Relaxed structures from a DFT study of these cases:
- a 2-atom Nb cluster on bare TiN(111), ending in Ti
- a single Nb adatom on bare TiN(111), ending in Ti
- a 3-atom Nb cluster on bare TiN(111), ending in Ti
- a 4-atom Nb cluster on bare TiN(111), ending in Ti
- a 5-atom Nb cluster on bare TiN(111), ending in Ti
- a 6-atom Nb cluster on bare TiN(111), ending in Ti

They can include metastable forms and reference structures, such as a clean host or a free molecule. Learned potentials proposed many of the starting structures, and made any amorphous part.

A slab (N36Nb6O12Ti48), relaxed in RPBE with the first 48 atoms held:
102
Lattice="10.3475 0 0 -5.1737 8.9612 0 0 0 26.7" pbc="T T F"
O 1.725 0 2
O 6.898 0 2
O -0.862 1.494 2
O 4.311 1.494 2
O 1.725 2.987 2
O 6.898 2.987 2
O -0.862 4.481 2
O 4.311 4.481 2
O -3.449 5.974 2
O 1.725 5.974 2
O -0.862 7.468 2
O 4.311 7.468 2
Ti 3.449 0 2.95
Ti 8.623 0 2.95
Ti 0.862 1.494 2.95
Ti 6.036 1.494 2.95
Ti -1.725 2.987 2.95
Ti 3.449 2.987 2.95
Ti 0.862 4.481 2.95
Ti 6.036 4.481 2.95
Ti -1.725 5.974 2.95
Ti 3.449 5.974 2.95
Ti -4.312 7.468 2.95
Ti 0.862 7.468 2.95
N 0 0 4.17
N 5.174 0 4.17
N 2.587 1.494 4.17
N 7.761 1.494 4.17
N 0 2.987 4.17
N 5.174 2.987 4.17
N -2.587 4.481 4.17
N 2.587 4.481 4.17
N 0 5.974 4.17
N 5.174 5.974 4.17
N -2.587 7.468 4.17
N 2.587 7.468 4.17
Ti 1.725 0 5.389
Ti 6.898 0 5.389
Ti -0.862 1.494 5.389
Ti 4.311 1.494 5.389
Ti 1.725 2.987 5.389
Ti 6.898 2.987 5.389
Ti -0.862 4.481 5.389
Ti 4.311 4.481 5.389
Ti -3.449 5.974 5.389
Ti 1.725 5.974 5.389
Ti -0.862 7.468 5.389
Ti 4.311 7.468 5.389
N 8.624 0.006 6.654
N 0.864 1.5 6.662
N 6.04 1.492 6.654
N -1.718 2.998 6.659
N 3.451 2.976 6.663
N 0.868 4.48 6.657
N 6.032 4.474 6.656
N -1.727 5.98 6.654
N 3.445 5.967 6.652
N 0.866 7.471 6.651
N 6.027 7.469 6.657
N -1.727 8.958 6.661
Ti 0.006 0.019 7.914
Ti 2.581 1.472 7.932
Ti 7.774 1.517 7.914
Ti 0.01 3.003 7.934
Ti 5.181 2.982 7.915
Ti 2.598 4.452 7.925
Ti 7.75 4.494 7.913
Ti 0.007 5.976 7.892
Ti 5.17 5.955 7.905
Ti -2.621 7.479 7.91
Ti 2.586 7.469 7.901
Ti 0.002 8.952 7.911
N 4.307 1.483 9.131
N -0.858 4.478 9.137
N 1.71 5.994 9.136
N -0.834 7.471 9.121
N 4.321 7.468 9.093
N 1.73 8.949 9.128
N 1.707 -0.001 9.204
N -0.849 1.522 9.166
N 1.726 2.98 9.191
N 6.906 3.003 9.17
N 4.315 4.452 9.176
N 6.864 5.973 9.167
Ti -1.681 5.986 10.221
Ti 6.034 1.443 10.292
Ti 0.86 1.498 10.325
Ti 3.439 2.965 10.326
Ti 8.614 2.989 10.31
Ti 6.024 4.474 10.314
Ti 3.426 5.993 10.272
Ti 5.997 7.454 10.289
Ti -1.667 8.929 10.319
Ti 3.45 8.954 10.277
Ti 0.857 4.56 10.357
Ti 0.939 7.502 10.539
Nb -0.71 6.286 12.5
Nb 4.803 0.459 12.573
Nb 7.379 0.817 12.629
Nb 2.122 5.232 12.59
Nb 3.535 7.43 12.616
Nb 1.073 7.475 13.715
